- clean (110) surface of RuAl, Ru atom (bonded to 7 C, and to 2 Al and Ru of the surface) of intact adsorbed (2,4-dimethylpentadienyl)(ethylcyclopentadienyl)ruthenium, surface coverage 1.00 nm⁻²: PBEsol ΔSCF on r2SCAN+rVV10 geometries (remark: its lab check passed, but had no case like this; partly dissociated, with a bond stretched by over 18%; its calibration, in a metal, may not carry over; less sure for a transition metal in a compound) core-level Ru 3d5/2 binding energy (from the Fermi level, calibrated to one measured line) 279.81 eV
- gaseous AlCl2(NEt2), name: dichloro(diethylamido)aluminium: G0W0@ωB97X-D3(BJ)//ωB97X-D3(BJ) binding energy of occupied level 1 (counted from the highest, with levels of like energy grouped) 9.0 eV
- rutile MgF2 (P42/mnm), interstitial Ni: r2SCAN with HSE06 band edges (remark: a lower state may be missing; less sure for a partly filled d or f shell; a charge may not be stable; the host's gap may be too narrow) transition level above valence band (-1/-2) 9.30 eV, transition level below conduction band (-1/-2) 0.17 eV
- amorphous In-Zn-O with In:Zn = 1:5, O atom (bonded to 2 In and 2 Zn at 1.95 to 2.44 Å), non-defective cell, melt-quench realization 6: r2SCAN with semicore states (remark: such values missed their lab check; a learned potential made the glass) quadrupole coupling C_Q of ¹⁷O -2.12 MHz
- monoclinic hafnium(IV) oxide (P2_1/c, #14), N_i-Ti_Hf associate, total magnetic moment 1 μB for q = -2 and 0 μB for q = -3, metastable configuration at q = -2: DD-r2SCAN (remark: one charge is never the lowest (negative U); the same atoms are lower as another defect; the host also self-traps holes; from an extrapolated curve; such barriers missed their lab check, and real ones can be far lower) classical capture barrier from the configuration-coordinate curves (hole capture at charge -3) 0.42 eV
- substitutional Be on the Ta site in amorphous Ta40W35Si25, mean value over the sites sampled: RPBE on r2SCAN geometries (remark: not checked against measurements; a learned potential made the glass; only 2 sites gave a value) substitution energy (against bulk Be and bulk Ta) 0.94 eV
- α-quartz silicon(IV) oxide, Sn_Si-Hf_Si associate, charge -1, spin 1/2, about C1 symmetry, nucleus: O with 1 Si at 1.58 Å and 1 Sn at 2.02 Å, 2.02 Å from the atom with the most spin: r2SCAN on HSE06 geometries (remark: a lower, rearranged state exists) quadrupole coupling eQVzz/h of ¹⁷O 3.80 MHz, net spin on the atom (in its Voronoi cell) 0.159 electrons
- rock-salt magnesium monoxide, Os_Mg, spin state with total moment 0 μB for defect charge 0 and 1 μB for defect charge -1: DD-r2SCAN (remark: such barriers missed their lab check, and real ones can be far lower) classical capture barrier from the configuration-coordinate curves (electron capture at charge 0) 0.12 eV
- gaseous Pd(OH)(dmap), name: (1-dimethylamino-2-propoxo)(hydroxo)palladium: binary-encounter-Bethe (BEB) theory on Hartree-Fock orbitals with an ωB97M-V threshold (remark: not checked against measurements) electron-impact ionization rate coefficient (Maxwellian electrons, kT = 2 eV) 5e-16 m³/s, electron-impact ionization rate coefficient (Maxwellian electrons, kT = 3 eV) 3.8e-15 m³/s, electron-impact ionization rate coefficient (Maxwellian electrons, kT = 5 eV) 2.5e-14 m³/s, electron-impact ionization rate coefficient (Maxwellian electrons, kT = 10 eV) 1.4e-13 m³/s
- clean tetragonal SrTiO3(001) with SrO as the outermost layer, etch step SOCl2(g) → Cl (on 4 Sr) + SOCl (on 1 O and 3 Sr), with the surface's Ti-O, Sr-O, Sr-O and Sr-O parted (SOCl2 breaking its S-Cl bond), in-plane supercell area: 1.21 nm2: r2SCAN+rVV10 (remark: not checked against measurements; a higher saddle may lie on the way; a lower path may exist; the path starts from an adduct; the saddle covers only a later part of the step; the saddle covers only part of the step; the saddle may be that of another motion) reverse barrier 1.05 eV
- CH3OH/Ti5Si3(0001) with mixed Si/Ti termination: detailed balance with unit sticking on r2SCAN+rVV10//rev-vdW-DF2 (remark: the same calculation in rev-vdW-DF2 missed its lab check on binding energies; run without spin, with rev-vdW-DF2's change with spin added; the program warned about an electronic state) log10 of the desorption rate constant in s⁻¹ (200 °C) 4.2, log10 of the desorption rate constant in s⁻¹ (300 °C) 6.2, log10 of the desorption rate constant in s⁻¹ (400 °C) 7.6
- elemental silicon-I, Bi_Si-Bi_Si associate, spin state with total moment 0 μB for defect charge +2 and 1 μB for defect charge +1: HISS (remark: one charge is never the lowest (negative U); the pair isn't bound at some charges; such values missed their lab check) relaxation energy (charge +2, from the geometry of charge +1) 0.01 eV, Huang Rhys factor (charge +2, from the geometry of charge +1) 0.60, effective phonon energy (charge +2, along the +2/+1 configuration coordinate) 24 meV, relaxation energy (charge +1, from the geometry of charge +2) 0.01 eV, Huang Rhys factor (charge +1, from the geometry of charge +2) 0.58, effective phonon energy (charge +1, along the +2/+1 configuration coordinate) 24 meV
- InGaZnO4 with an amorphous structure, O atom (of those within 4 Å) whose 1s level changes most at an O vacancy (charge +2): LAK on r2SCAN geometries (remark: such values missed their lab check; a learned potential made the glass; some sites include a lasting rearrangement of the glass) size of the quadrupole coupling C_Q of ¹⁷O (mean over the 3 sites where it's bonded to 3 In) 5.18 MHz, size of the quadrupole coupling C_Q of ¹⁷O (mean over the 7 sites where it's bonded to 1 In and 2 Ga) 4.99 MHz, size of the quadrupole coupling C_Q of ¹⁷O (mean over the 8 sites where it's bonded to 1 In, 1 Ga and 1 Zn) 4.72 MHz
- the reaction H2* → 2 H* on Si-terminated tetragonal WSi2(112) precovered with 9.6 N per nm², 1.24 nm² cell: rev-vdW-DF2 (remark: the layer has a lower arrangement that the search missed; the surface itself rearranges; counts from the reactant's rearranged layer; the top may be too high, as its layer is in a higher form than the reactant's; may include a further rebuilding of the surface) H-H distance in the transition state (breaking bond) 1.10 Å, magnitude of the transition state's imaginary frequency (rigid slab) 1310 cm-1, net Bader charge on the adsorbate in the transition state -0.41 e, zero-point correction to the forward barrier -0.01 eV
- TaN (tantalum(III) nitride) (Fm-3m, #225), unsupported Ø 0.42 nm nanowire with [111] axial orientation, made, 10-atom Ta5N5 repeat unit: r2SCAN meta-GGA share of the bulk's bonds lost in the ideal cut (bonds of up to 2.64 Å) 53 %, share of undercoordinated atoms in the ideal cut 100 %
- Se-substituted N dangling bond (two Ga and one Al back-bond) near the interface of SiO2 grown on the polar faces of Al0.25Ga0.75N, 1.1 Å into the Al0.25Ga0.75N from its (000-1) nitrogen-face interface with SiO2 (interface 2): TASK (remark: one site in one model; shallow levels aren't counted; a charge that is stable in HSE06 wasn't tried in r2SCAN) stable charge across the gap of Al0.25Ga0.75N 0.00 e